Compound & Space group & System & experiment & Method & Remark & Result \\
\hline
CaCu5-type YCu5 & P6/mmm & - & - & AM05 & - & N(E) within ~0.2 eV of E$_F$ 0.555 states/eV per atom \\
Rb & Im$\bar{3}$m & 8 GPa & - & AM05 & - & N(E) within ~0.2 eV of E$_F$ 0.993 states/eV per atom; mean Fermi velocity ⟨v$_F$⟩ 5.198 10⁵ m/s \\
CaNi2Si2 & I4/mmm & - & - & DFT-PBEsol & - & N(E) within ~0.2 eV of E$_F$ 0.579 states/eV per atom; Hill shear modulus 58.20 GPa; polycrystalline Young's modulus (Hill) 149.4 GPa; elastic stiffness constant C$_{11}$ 200.4 GPa; elastic stiffness constant C$_{12}$ 52.46 GPa; elastic stiffness constant C$_{13}$ 86.98 GPa \\
MgCu2-type W$_2$Zr & - & biaxially strained by -0.5% in the (110) plane & - & rev-vdW-DF2 & - & N(E) within ~0.2 eV of E$_F$ 0.464 states/eV per atom \\
rock-salt ZrB & Fm$\bar{3}$m & - & - & TPSS & - & N(E) within ~0.2 eV of E$_F$ 0.584 states/eV per atom; mean Fermi velocity ⟨v$_F$⟩ 6.438 10⁵ m/s \\
antiperovskite Ca3NTl & - & - & - & DFT-PBE & - & N(E) within ~0.2 eV of E$_F$ 0.653 states/eV per atom \\
hexagonal close-packed Zn & - & 8 GPa & - & DFT-PBE & - & N(E) within ~0.2 eV of E$_F$ 0.194 states/eV per atom \\
SrCd & Pm-3m & +3.38% shear strain between [001] and [110] & - & DFT-PBEsol & - & N(E) within ~0.2 eV of E$_F$ 0.682 states/eV per atom; mean Fermi velocity ⟨v$_F$⟩ 5.741 10⁵ m/s; E(ε) − E(0) 2.437 meV per atom; shear stress component 0.752 GPa \\
A15 V$_3$Sb & Pm$\bar{3}$n & - & - & DFT (LDA) & doubtful & N(E) within ~0.2 eV of E$_F$ 0.579 states/eV per atom \\
TiMoN2 & P-6m2 & - & - & DFT-PBE & - & N(E) within ~0.2 eV of E$_F$ 0.601 states/eV per atom; mean Fermi velocity ⟨v$_F$⟩ 2.535 10⁵ m/s \\
rock-salt TiN & Fm$\bar{3}$m & 3 GPa & TiN (Fm-3m) at ambient pressure: plasma energy = 7 eV & DFT-r2SCAN & - & N(E) within ~0.2 eV of E$_F$ 0.404 states/eV per atom; mean Fermi velocity ⟨v$_F$⟩ 7.348 10⁵ m/s; free-carrier plasma energy averaged over all directions 7.931 eV; direction-averaged resistivity scaling figure of merit (ρ$_{0λ}$) 5.967 10⁻¹⁶ Ω m² \\
W3Nb2 & I4/mmm & - & - & DFT-PBEsol & - & N(E) within ~0.2 eV of E$_F$ 0.508 states/eV per atom; Hill shear modulus 106.5 GPa; polycrystalline Young's modulus (Hill) 281.4 GPa; elastic stiffness constant C$_{11}$ 441.4 GPa; elastic stiffness constant C$_{12}$ 178.1 GPa; elastic stiffness constant C$_{13}$ 172.2 GPa \\